| compound | space group | system | functional | remark | result |
|---|---|---|---|---|---|
| α-quartz SiO2(0001) with 9.7 geminal silanols per nm² | - | ordered monolayer of the silanetriol C6H8O3Si (O-H* + R-Si(OH)3 → O-Si(OH)2R* + H2O, R = phenyl), 4.87 molecules per nm², 2 per cell | BEEF-vdW on rev-vdW-DF2 geometries | this kind of calculation missed its lab check; such changes were mostly too negative; the silanes aren't cross-linked; includes a rearrangement of the surface | ΔΦ (vacuum level shift, no band bending) -1.85 eV |
| amorphous InGaZnO4 of low density (5.53 g/cm³) | - | Ga atom (neighbours O at 1.84, 1.87 and 1.87 Å; H at 1.56 Å; nearest metal Zn at 3.14 Å; 1.56 Å from the defect) at an O vacancy holding one H (charge -1; as H on metal; the missing O was bonded to 1 In and 2 Ga; nearest metals Ga at 1.6 Å, In at 2.3 Å, Ga at 2.6 Å, Zn at 3.5 Å and Ga at 3.5 Å) | r2SCAN ΔSCF | not checked against measurements; a learned potential made the glass; metals trap two of the electrons, and in HSE06 such forms are almost never as stable as charge +1; includes a lasting rearrangement of the glass; without the cell's charged background, about 0.2 eV higher per unit of positive charge | XPS chemical shift ΔE<sub>b</sub> of the Ga 2p level relative to its mean in the defect-free film 0.05 eV |
| reaction CF<sub>3</sub>CH<sub>2</sub>CHF<sub>2</sub>(g) + e⁻ → CF<sub>3</sub>CH<sub>2</sub>CHF⁺(g) + F⁻(g) + e⁻ | - | parent molecule: 1,1,1,3,3-pentafluoropropane | r2SCAN-D4//ωB97X-D3(BJ) | not checked against measurements | thermochemical threshold at 0 K 10.21 eV |
| Pca2_1 HfO<sub>2</sub> (100) slab in vacuum (8 cation layers) | - | uncapped clean surfaces, c-axis polar | r2SCAN+rVV10 | not checked against measurements | mean cation–O bond length for 2-coordinate O at the surface 2.01 Å; mean net Bader charge of surface O coordinated to 2 metal atoms -1.27 e; mean cation–O bond length for 3-coordinate O at the surface 2.07 Å; mean net Bader charge of surface O coordinated to 3 metal atoms -1.30 e; mean cation–O bond length for 4-coordinate O at the surface 2.22 Å; mean net Bader charge of surface O coordinated to 4 metal atoms -1.34 e |
| Ru(0001) with 1.0 Br per nm² on its terrace | - | etch step *RuBr + *Br → RuBr2(g) (the Ru is an adatom, and takes Br from the terrace), 1.01 nm² cell | RPBE//r2SCAN+rVV10 | not checked against measurements; its electronic state is in doubt; the open-shell product is less sure | energy of reaction with the products at infinite separation 3.64 eV |
| ClF<sub>3</sub> on O-precovered Mo(110) (half monolayer, threefold hollows, 2×1 periodicity) | - | coverage 0.89 per nm², reacted: split into Cl (on Mo) and 3 × F (on Mo), 3 Cl-F bonds opened | rev-vdW-DF2 | not checked against measurements | energy change on reactive adsorption of the gas-phase molecule (negative if exothermic) -11.11 eV |
| diamond cubic Si | Fd-3m, #227 | complex of the H interstitial and a substitutional Pt dopant (H<sub>i</sub>–Pt<sub>Si</sub>), charge +1, atom: Si with 1 H at 1.75 Å, 3 Si at 2.32 to 2.37 Å and 1 Pt at 2.42 Å, 1.8 Å from the defect | PBEsol ΔSCF on r2SCAN geometries | such values missed their lab check; one k-point can split like atoms by about 0.3 eV; the frozen core may make Si's shifts 10 to 20% too large; less sure, as charge may have moved towards the hole | Si 2p BE shift vs. pristine crystal 0.57 eV |